Simulation summary

(100) silicon with a 2×1 dimer reconstruction and every dimer atom singly Cl-terminated, etch step (*Ge)2(*GeCl)SiCl + HCl(g) → (*Ge)(*GeCl)SiCl2 + *GeH (HCl breaking the Si-Ge back bond; Ge in place of three of the site's Si neighbours), 1.18 nm² slab model by r2SCAN+rVV10 (remark: not checked against measurements) -> reactant adsorption energy (negative if bound) -0.19 eV, E(product) − E(separated reactants) 0.22 eV
SiO<sub>2</sub>(101) surface (α-cristobalite) bearing 4.9 OH/nm² as single silanols, reaction O-Si(nPr)Cl2* + H → O-SiCl2* + C3H8 (ligand's removal by a hydrogen atom; following O-H* + Si(nPr)Cl3 → O-Si(nPr)Cl2* + HCl; the grafted Si is bonded to one O of the surface), lateral cell area of 1.63 nm² by r2SCAN+rVV10 (remark: not checked against measurements) -> adsorption energy before reaction (negative if bound) -0.01 eV, ΔE<sub>rxn</sub> from the separated reactants to the separated products -0.45 eV, energy of the adsorbed products relative to the separated reactants, before desorption -0.69 eV, desorption energy E<sub>des</sub> (gaseous product) 0.24 eV